First-principles data

With DFT (LDA), we obtain for the (110) surface of NiAlP (F-43m) (3.8 Å film) (remark: doubtful: it includes the strain energy of another functional's geometry) a surface energy of 1.53 J m-2.
With MACE-MPA-0 (machine-learned potential), we obtain for the (1 1 0) Co₄PtNi surface (Pmm2) (film 4.1 angstroms in thickness) a surface energy of 1.93 J m-2.
Calculations on the (1 1 0) IrPtSi surface (F-43m) (film 11.9 angstroms in thickness) with DFT (LDA) (remark: doubtful: it includes the strain energy of another functional's geometry) yield a surface energy of 2.45 J m-2.
With MS0, we obtain for the (100) surface of W2Al5 (P4/mbm) (18.2 Å film) (remark: doubtful: it includes the strain energy of another functional's geometry) a surface energy of 2.17 J m-2.
With BLYP, we obtain for the (1 1 0) Ti₄IrAu surface (P4/mmm) (film 4.3 angstroms in thickness) (remark: doubtful: it includes the strain energy of another functional's geometry) a surface energy of 1.43 J m-2.
Calculations on the (0 1 0) AuGaS₂ surface (Cc) (film 4.2 angstroms in thickness) with DFT (PBEsol) yield a surface energy of 0.01 J m-2.
With N12-SX, we obtain for the (10-10) TiMoC₂ surface (R-3m) (film 3.5 angstroms in thickness) (remark: doubtful: it includes the strain energy of another functional's geometry) a surface energy of 3.09 J m-2.
With DFT (PBEsol), we obtain for the (11-20) surface of Zr4SnC2Sb (P-6m2) (5.1 Å film) a surface energy of 2.00 J m-2.
With DFT (LDA), we obtain for the (10-10) Ti₂FeAl₃ surface (P6₃/mmc) (film 13.1 angstroms in thickness) (remark: doubtful: it includes the strain energy of another functional's geometry) a surface energy of 1.99 J m-2.
With PET-OMAD-S (machine-learned potential), we obtain for the (0001) Pt₈Ag surface (P-31m) (film 13.6 angstroms in thickness) a surface energy of 1.56 J m-2.
Calculations on the (11-20) BaIrNiCu surface (R3m) (film 4.2 angstroms in thickness) with MACE-MPA-0 (machine-learned potential) yield a surface energy of 1.06 J m-2.
Calculations on the (1 1 0) Pt₄NiAu surface (P4/mmm) (film 7.8 angstroms in thickness) with hybrid DFT (HSE06) (remark: doubtful: it includes the strain energy of another functional's geometry) yield a surface energy of 1.79 J m-2.
With DFT (PBEsol), we obtain for the (1 1 0) Hf₂MoIn surface (P4/mmm) (film 9.7 angstroms in thickness) a surface energy of 2.00 J m-2.
With DFT (r2SCAN), we obtain for the (1 0 0) Ba₂Sc₂Sb₂P surface (I4/mmm) (film 9.8 angstroms in thickness) a surface energy of 0.64 J m-2.
With hybrid DFT (HSE06), we obtain for the (0 0 1) IrSnSe surface (P2₁/c) (film 8.9 angstroms in thickness) (remark: doubtful: it includes the strain energy of another functional's geometry) a surface energy of 1.10 J m-2.
With MS0, we obtain for the (1 0 0) Ta₂RuPt surface (I4/mmm) (film 4.0 angstroms in thickness) (remark: doubtful: it includes the strain energy of another functional's geometry) a surface energy of 2.95 J m-2.
With DFT (r2SCAN), we obtain for the (101) surface of Ca4InSb (P4/mmm) (17.2 Å film) a surface energy of 0.48 J m-2.
With DFT (LDA), we obtain for the (001) surface of Ta4SiSe8 (F-43m) (15.5 Å film) (remark: doubtful: it includes the strain energy of another functional's geometry) a surface energy of 0.50 J m-2.
With SCAN+rVV10, we obtain for the (11-20) BeZn₂Se₂Te surface (P3m1) (film 9.9 angstroms in thickness) (remark: doubtful: it includes the strain energy of another functional's geometry) a surface energy of 0.53 J m-2.
Calculations on the (0 1 0) Mn₂Al₃Si₂ surface (Cm) (film 7.5 angstroms in thickness) with SevenNet-0 (machine-learned potential) yield a surface energy of 1.42 J m-2.
With hybrid DFT (HSE06), we obtain for the (1 0 0) SrMgPdSi₂ surface (I-4m2) (film 4.2 angstroms in thickness) (remark: doubtful: it includes the strain energy of another functional's geometry) a surface energy of 0.93 J m-2.
Calculations on the (110) surface of MoPt3 (Pmmm) (6.8 Å film) with MACE-MPA-0 (machine-learned potential) yield a surface energy of 1.78 J m-2.
With HSE12s, we obtain for the (1 1 0) AgCuSn surface (F-43m) (film 6.4 angstroms in thickness) (remark: doubtful: it includes the strain energy of another functional's geometry) a surface energy of 0.77 J m-2.
With PET-OMat-S (machine-learned potential), we obtain for the (1 0 0) sodium chromate surface (I-42m) (film 5.5 angstroms in thickness) a surface energy of 0.24 J m-2.
Calculations on the (10-11) MgZn₂N₂ surface (P-3m1) (film 10.2 angstroms in thickness) with DFT (PBEsol) yield a surface energy of 1.07 J m-2.
Calculations on the (110) surface of Mg4Rh5Zn (P4/mmm) (6.5 Å film) with DFT (PBEsol) yield a surface energy of 1.81 J m-2.
With DFT (r2SCAN), we obtain for the (1 0 0) Rb₂PtAs₂ surface (Cmcm) (film 6.6 angstroms in thickness) a surface energy of 0.18 J m-2.
With HISS, we obtain for the (0 0 1) Rb₂PdH₂ surface (I4/mmm) (film 12.7 angstroms in thickness) (remark: doubtful: it includes the strain energy of another functional's geometry) a surface energy of 0.10 J m-2.
With DFT (LDA), we obtain for the (1 0 1) Mg₂TaPt₃ surface (P4/mmm) (film 11.1 angstroms in thickness) (remark: doubtful: it includes the strain energy of another functional's geometry) a surface energy of 2.22 J m-2.
With r²SCAN+SOC, we obtain for the (1 1 0) Pd₄Te surface (P-42₁c) (film 11.4 angstroms in thickness) (remark: doubtful: it includes the strain energy of another functional's geometry) a surface energy of 0.93 J m-2.
Calculations on the (110) surface of Ag3Al7 (C2/m) (11.5 Å film) with DFT (PBEsol) yield a surface energy of 1.02 J m-2.
Calculations on the (110) surface of V4MoPt5 (P4/mmm) (3.8 Å film) with DFT (r2SCAN) yield a surface energy of 2.59 J m-2.